- Ca2Ag3ZnAl4 [P-4m2]: r²SCAN elastic constant (C11) 99.8 GPa, elastic constant (C12) 41.3 GPa, elastic constant (C13) 59.2 GPa, elastic constant (C33) 102 GPa, elastic constant (C44) 25.8 GPa, elastic constant (C66) 28.3 GPa
- monoclinic Pd8Ge2As [C2/m, no. 12]: r²SCAN elastic constant (C44) 53.1 GPa, elastic constant (C55) 27.1 GPa, elastic constant (C66) 35.6 GPa, elastic constant (C15) -21.1 GPa, elastic constant (C25) 12.2 GPa, elastic constant (C35) 5.9 GPa
- monoclinic LaAu3Si2 (lanthanum gold silicide) [C2/m, no. 12]: r²SCAN elastic constant (C11) 161 GPa, elastic constant (C12) 59.1 GPa, elastic constant (C13) 86.2 GPa, elastic constant (C22) 142 GPa, elastic constant (C23) 71.6 GPa, elastic constant (C33) 144 GPa
- triclinic GeTeSe [P1, no. 1]: r2SCAN+rVV10 elastic constant (C24) 3.3 GPa, elastic constant (C25) 0.3 GPa, elastic constant (C26) 1.2 GPa, elastic constant (C34) -3.1 GPa, elastic constant (C35) 2.5 GPa, elastic constant (C36) -1.3 GPa